DFT results

[r2SCAN+rVV10] Sr3SnS4 [I4/mmm]: C11 = 131 GPa, C12 = 18.3 GPa, C13 = 18.4 GPa, C33 = 130 GPa, C44 = 22.2 GPa, C66 = 22.5 GPa
[r²SCAN] YSn [Cmcm]: C44 = 17.2 GPa, C55 = 77.1 GPa, C66 = 34.4 GPa